Simulation summary

At the ωB97X-D3(BJ) level, Rh(CH2CHCH2)(CO)2 + GeH4 → RhH(CO)2 + GeH3CH2CHCH2 (gas-phase ligand exchange) shows a change in entropy from reactants to products at 298 K and 1 bar of 62.7 J/(mol K) and a ZPE contribution to the enthalpy of reaction of -2.2 kJ mol⁻¹. According to ωB97X-D3(BJ), the gas-phase formation of Mo(NH2NH)Br3 and HBr from MoBr4 and N2H4 by protonolysis has a change in entropy from reactants to products at 298 K and 1 bar of -0.8 J/(mol K) and a ZPE contribution to the enthalpy of reaction of -11.8 kJ mol⁻¹. At the ωB97X-D3(BJ) level, the gas-phase ligand exchange RuH(O)F3 + AlH3 → RuH2(O)F2 + AlH2F (remark: a species has a lower, rearranged form) shows a change in entropy from reactants to products at 298 K and 1 bar of 16.8 J/(mol K) and a ZPE contribution to the enthalpy of reaction of 4.5 kJ mol⁻¹. According to ωB97X-D3(BJ), the gas-phase ligand exchange Ru(acac)2(CO)2 + BH3 → RuH(acac)(CO)2 + BH2OC(CH3)(CHC(CH3)(O)) (acac: acetylacetonate) has a change in entropy from reactants to products at 298 K and 1 bar of 37.9 J/(mol K) and a ZPE contribution to the enthalpy of reaction of 12.9 kJ mol⁻¹. At the ωB97X-D3(BJ) level, the gas-phase abstraction Si(CH3)3(N(CH3)2) + F → Si(CH3)3(N(CH2)(CH3)) + HF shows a change in entropy from reactants to products at 298 K and 1 bar of 25.4 J/(mol K) and a ZPE contribution to the enthalpy of reaction of -11.5 kJ mol⁻¹. At the ωB97X-D3(BJ) level, TaH3(CH3O)2 + BH3 → TaH4(CH3O) + BH2OCH3 (gas-phase ligand exchange) shows a change in entropy from reactants to products at 298 K and 1 bar of 14.0 J/(mol K) and a ZPE contribution to the enthalpy of reaction of 4.9 kJ mol⁻¹. At the ωB97X-D3(BJ) level, the gas-phase formation of ScBrI2 and HBr from ScBr2I and HI by protonolysis shows a change in entropy from reactants to products at 298 K and 1 bar of -1.3 J/(mol K) and a ZPE contribution to the enthalpy of reaction of 1.4 kJ mol⁻¹. According to ωB97X-D3(BJ), the formation of CH3B(CH3)SiCl2CH3 from B(CH3)3 and SiCl2 via gas-phase insertion has a change in entropy from reactants to products at 298 K and 1 bar of -154.7 J/(mol K) and a ZPE contribution to the enthalpy of reaction of 6.1 kJ mol⁻¹. According to ωB97X-D3(BJ), the gas-phase formation of Hf(OH)3Cl and HCl from Hf(OH)2Cl2 and H2O by protonolysis has a change in entropy from reactants to products at 298 K and 1 bar of 5.2 J/(mol K) and a ZPE contribution to the enthalpy of reaction of -9.6 kJ mol⁻¹. At the ωB97X-D3(BJ) level, the gas-phase ligand exchange Pt(MeCp)(CH3)3 + BH3 → PtH(MeCp)(CH3)2 + BH2CH3 shows a change in entropy from reactants to products at 298 K and 1 bar of 28.8 J/(mol K).